Compound  Space group  System  Functional  Remark  Result
Sc₂PtAg  P4/mmm  -  r2SCAN  doubtful  average DOS within approximately ±0.2 eV of the Fermi level 0.624 states/eV per atom; average electron speed at the Fermi level 5.720 10⁵ m/s
TiRu₃  Pm3̄m  -  MS-PBEl  -  average DOS within approximately ±0.2 eV of the Fermi level 1.159 states/eV per atom; average electron speed at the Fermi level 4.375 10⁵ m/s
YScCuNi  F-43m  on the lattice of YScIrNi  r2SCAN  -  average DOS within approximately ±0.2 eV of the Fermi level 0.694 states/eV per atom; average electron speed at the Fermi level 4.939 10⁵ m/s; maximum spin magnetic moment on a single atom 0.000 μB; isotropically averaged Drude plasma energy 5.379 eV; bulk resistivity × MFP, directional mean 9.209 10⁻¹⁶ Ω m²
AgInSn  Ima2  -  r2SCAN  -  average DOS within approximately ±0.2 eV of the Fermi level 0.389 states/eV per atom; isotropically averaged Drude plasma energy 6.944 eV; bulk resistivity × MFP, directional mean 11.32 10⁻¹⁶ Ω m²
RuRh₄Al₅  P4/mmm  -  WC  -  average DOS within approximately ±0.2 eV of the Fermi level 0.234 states/eV per atom
PdPt2Sb2  R-3m  +2% uniaxial strain along [1-100]  HSE06  -  average DOS within approximately ±0.2 eV of the Fermi level 0.317 states/eV per atom; total energy per atom referenced to zero strain 1.516 meV/atom; σ (uniaxial, tension positive) 1.324 GPa
ScTiIrGa  P4mm  -  PBEsol  -  average DOS within approximately ±0.2 eV of the Fermi level 0.893 states/eV per atom; average electron speed at the Fermi level 2.298 10⁵ m/s; shear modulus (VRH average) 60.08 GPa; E_VRH 157.2 GPa; elastic modulus C11 240.0 GPa; elastic modulus C12 63.78 GPa
LuAl₂Si₂  P3̄m1  -0.8% (0001) biaxial strain  PBEsol  -  average DOS within approximately ±0.2 eV of the Fermi level 0.302 states/eV per atom; total energy per atom referenced to zero strain 1.144 meV/atom; mean in-plane normal stress in the tension-positive convention -1.285 GPa
Y3Au2  Cmmm  -  SOGGA  -  average DOS within approximately ±0.2 eV of the Fermi level 1.054 states/eV per atom
Ca₂ScO₃  Immm  -  PBEsol  -  average DOS within approximately ±0.2 eV of the Fermi level 0.261 states/eV per atom; shear modulus (VRH average) 95.47 GPa; E_VRH 232.7 GPa; isotropically averaged Drude plasma energy 4.350 eV; bulk resistivity × MFP, directional mean 15.48 10⁻¹⁶ Ω m²; ν_VRH 0.219
Zr₂InN  R3̄m  -  rev-vdW-DF2  -  average DOS within approximately ±0.2 eV of the Fermi level 0.439 states/eV per atom; average electron speed at the Fermi level 3.757 10⁵ m/s
Al2SbAs  P4/mmm  -1.2% uniaxial strain along [110]  TM  -  average DOS within approximately ±0.2 eV of the Fermi level 0.500 states/eV per atom; total energy per atom referenced to zero strain 1.370 meV/atom; σ (uniaxial, tension positive) -1.763 GPa
Zr3Ga  Pm-3n  -  LDA  -  average DOS within approximately ±0.2 eV of the Fermi level 1.159 states/eV per atom
HfPdGa2  P4/mmm  -  PBEsol  -  average DOS within approximately ±0.2 eV of the Fermi level 0.420 states/eV per atom; average electron speed at the Fermi level 6.640 10⁵ m/s; shear modulus (VRH average) 58.11 GPa; E_VRH 153.2 GPa; elastic modulus C11 199.3 GPa; elastic modulus C12 123.5 GPa
Ta2Nb5  I4/mmm  -  HSE06  -  average DOS within approximately ±0.2 eV of the Fermi level 1.210 states/eV per atom
ZrSi  Fm-3m  -  r2SCAN  -  average DOS within approximately ±0.2 eV of the Fermi level 0.218 states/eV per atom; average electron speed at the Fermi level 4.669 10⁵ m/s; shear modulus (VRH average) 49.97 GPa; E_VRH 131.1 GPa; elastic modulus C11 263.2 GPa; elastic modulus C12 42.54 GPa
TaCuNi  P6₃/mmc  -  LAK  -  average DOS within approximately ±0.2 eV of the Fermi level 0.655 states/eV per atom
VWSb₄  Cm  -  HSE06  -  average DOS within approximately ±0.2 eV of the Fermi level 0.264 states/eV per atom
4H-metallic silver  -  -  r²SCAN+D3(BJ)  -  average DOS within approximately ±0.2 eV of the Fermi level 0.262 states/eV per atom; average electron speed at the Fermi level 14.29 10⁵ m/s
SrCuIn₂Ge  I4mm  -  rev-vdW-DF2  -  average DOS within approximately ±0.2 eV of the Fermi level 0.253 states/eV per atom
ZrIrCoAl  F4̄3m  -  SCAN  -  average DOS within approximately ±0.2 eV of the Fermi level 0.242 states/eV per atom; average electron speed at the Fermi level 5.310 10⁵ m/s; near-EF spin polarization 99.88 %; maximum spin magnetic moment on a single atom 1.388 μB
rock-salt ScS  Fm-3m  +2.4% uniaxial strain along [110]  PBEsol  -  average DOS within approximately ±0.2 eV of the Fermi level 0.508 states/eV per atom; average electron speed at the Fermi level 7.366 10⁵ m/s; total energy per atom referenced to zero strain 3.665 meV/atom; σ (uniaxial, tension positive) 2.814 GPa
Ti₂NiPt  P4mm  -  SCAN  -  average DOS within approximately ±0.2 eV of the Fermi level 1.180 states/eV per atom; average electron speed at the Fermi level 2.455 10⁵ m/s
SrGaSi  Pmmm  -  optB88-vdW  -  average DOS within approximately ±0.2 eV of the Fermi level 0.390 states/eV per atom
ZrNbSn₂Sb₂  P4mm  -  r²SCAN+SOC  -  average DOS within approximately ±0.2 eV of the Fermi level 0.298 states/eV per atom
HfAlC₂  P4/mmm  -  HISS+SOC  -  average DOS within approximately ±0.2 eV of the Fermi level 0.490 states/eV per atom; average electron speed at the Fermi level 5.001 10⁵ m/s
CuGeAsS  R3m  on the lattice of CuGeAsSe  PBEsol  -  average DOS within approximately ±0.2 eV of the Fermi level 0.113 states/eV per atom
Fr₂WOCl₅  I4mm  +3% biaxial strain parallel to (001), zero out-of-plane strain  PBEsol  doubtful: the average over energy may be far from the value at the Fermi level itself, and can even change the other way  average DOS within approximately ±0.2 eV of the Fermi level 0.524 states/eV per atom
B8 beryllium telluride  -  -  r2SCAN  -  average DOS within approximately ±0.2 eV of the Fermi level 0.142 states/eV per atom; E − EZB 569.5 meV/atom
VSnS₃Se  Pm  -  r²SCAN+D3(BJ)  -  average DOS within approximately ±0.2 eV of the Fermi level 0.353 states/eV per atom; near-EF spin polarization 74.31 %; maximum spin magnetic moment on a single atom 1.216 μB
PdNiSn₂  P4/mmm  -  MS-PBEl  -  average DOS within approximately ±0.2 eV of the Fermi level 0.511 states/eV per atom; average electron speed at the Fermi level 6.184 10⁵ m/s
HfNb₂N  P4/nmm  +1% (001) biaxial strain  PBEsol  doubtful: the average over energy may be far from the value at the Fermi level itself, and can even change the other way  average DOS within approximately ±0.2 eV of the Fermi level 0.738 states/eV per atom